Computed values

[PBE] BePd (Pm-3m), on the lattice of MnPd: calculated electronic band gap = 0.00 eV
[PBE] MnCoNi2 (Pmmm), on the lattice of MnCoPt2: density of states N(E) averaged over approximately EF ± 0.4 eV = 1.423 states/eV per atom, maximum local spin moment = 3.724 Bohr magnetons
[LDA] ε-TaN (P-62m): density of states N(E) averaged over approximately EF ± 0.2 eV = 0.102 states/eV per atom
[SevenNet-l3i5 (machine-learned potential)] Sr2HfSnO6 (P4/mmm): V/N = 14.0 A^3/atom
[PBE] InGaAl2O6 (Cm), -2% uniaxial strain along [100]: maximum first-shell Ga–neighbour separation r_max = 1.952 angstrom, strain averaged over the two transverse directions = 0.610 %
[r2SCAN+rVV10] ordered Ge0.125Si0.875C (P3m1): V/N = 10.5 A^3/atom
[PBE0@PBE] SnGe2N4 (P2_1/m): calculated electronic band gap = 3.25 eV
[PET-OMat-S (machine-learned potential)] Cs3Mn2CrF12 (Amm2): V/N = 18.5 A^3/atom
[PBEsol] ordered Zr0.75Hf0.25O2 (P-4m2): lowest zone-center optical phonon frequency (negative if imaginary) = 45.07 1/cm
[r2SCAN] MnCl2 (C2/m), -3% biaxial strain in the (001) plane (remark: doubtful): direction-averaged hole mass mh (harmonic mean) = 1.770 m_e
[PBE] TaVN2 (P3m1): density of states N(E) averaged over approximately EF ± 0.2 eV = 0.436 states/eV per atom, average Fermi velocity = 2.512 10⁵ m/s
[MACE-MPA-0 (machine-learned potential)] Sc4TiN4P (Cm): E_form = -1.70 eV per atom
[r2SCAN] NaAuBr2 (R-3m), on the lattice of AgAuBr2: direction-averaged hole mass mh (harmonic mean) = 1.138 m_e
[LAK] TaWTi6C8 (P2/m), -2.25% uniaxial strain along [010]: density of states N(E) averaged over approximately EF ± 0.4 eV = 0.225 states/eV per atom
[r2SCAN] TaSe2, sheet: WF = 4.73 eV
[LDA] HgS (Cmcm): density of states N(E) averaged over approximately EF ± 0.2 eV = 0.364 states/eV per atom, average Fermi velocity = 6.813 10⁵ m/s